Calculated properties

* gallium nitride: GGA-PBEsol lowest zone-center optical phonon frequency (negative if imaginary) 136.5 cm^-1
* ZnSnSSe (#156): r²SCAN conduction-band effective mass 0.43 m₀
* CoRhLu (#74): GGA-PBEsol net magnetization 0.20 μ_B/atom
* Sn2CaSrO6 (#225): rigid-ion Morse (force field) GH 93.62 GPa, aggregate Young's modulus Y (VRH) 234.3 GPa, elastic constant C11 300.9 GPa, elastic constant C12 85.20 GPa, elastic constant C44 85.18 GPa, ν_VRH 0.251